{"compound": "Cu5Ge", "space_group": "#155", "method": "r2SCAN meta-GGA", "resistivity at 300 K of a square wire 8 nm wide in r2SCAN, with any correction for spin-orbit coupling [μΩ cm]": 20.0, "Drude lifetime of the electrons at 300 K in r2SCAN, with any correction for spin-orbit coupling [fs]": 13.3, "phonon-limited resistivity at 77 K by Ziman's formula in r2SCAN, with any correction for spin-orbit coupling [μΩ cm]": 1.53, "plasma energy in r2SCAN, with any correction for spin-orbit coupling [eV]": 6.38, "rise of the phonon-limited resistivity with temperature at 300 K in r2SCAN, with any correction for spin-orbit coupling [% per K]": 0.356, "ratio of the highest to the lowest resistivity by direction": 1.11}
{"compound": "CaTiPd6", "space_group": "#123", "method": "r2SCAN meta-GGA", "resistivity at 300 K of a square wire 8 nm wide in r2SCAN, with any correction for spin-orbit coupling [μΩ cm]": 30.1, "Drude lifetime of the electrons at 300 K in r2SCAN, with any correction for spin-orbit coupling [fs]": 14.7, "phonon-limited resistivity at 77 K by Ziman's formula in r2SCAN, with any correction for spin-orbit coupling [μΩ cm]": 4.55, "plasma energy in r2SCAN, with any correction for spin-orbit coupling [eV]": 3.67, "rise of the phonon-limited resistivity with temperature at 300 K in r2SCAN, with any correction for spin-orbit coupling [% per K]": 0.352, "ratio of the highest to the lowest resistivity by direction": 1.29}
{"compound": "Zr2Mo2C3", "space_group": "C2/m", "method": "r2SCAN meta-GGA", "resistivity at 300 K of a square wire 8 nm wide in r2SCAN, with any correction for spin-orbit coupling [μΩ cm]": 49.2, "Drude lifetime of the electrons at 300 K in r2SCAN, with any correction for spin-orbit coupling [fs]": 9.6, "phonon-limited resistivity at 77 K by Ziman's formula in r2SCAN, with any correction for spin-orbit coupling [μΩ cm]": 3.27, "plasma energy in r2SCAN, with any correction for spin-orbit coupling [eV]": 4.01, "rise of the phonon-limited resistivity with temperature at 300 K in r2SCAN, with any correction for spin-orbit coupling [% per K]": 0.432, "ratio of the highest to the lowest resistivity by direction in r2SCAN, with any correction for spin-orbit coupling": 1.52}
{"compound": "Ti4CO", "space_group": "#109", "method": "r2SCAN meta-GGA", "resistivity at 300 K of a square wire 8 nm wide in r2SCAN, with any correction for spin-orbit coupling [μΩ cm]": 33.1, "Drude lifetime of the electrons at 300 K in r2SCAN, with any correction for spin-orbit coupling [fs]": 17.7, "phonon-limited resistivity at 77 K by Ziman's formula in r2SCAN, with any correction for spin-orbit coupling [μΩ cm]": 2.73, "plasma energy in r2SCAN [eV]": 2.72, "rise of the phonon-limited resistivity with temperature at 300 K in r2SCAN, with any correction for spin-orbit coupling [% per K]": 0.444, "ratio of the highest to the lowest resistivity by direction in r2SCAN, with any correction for spin-orbit coupling": 2.32}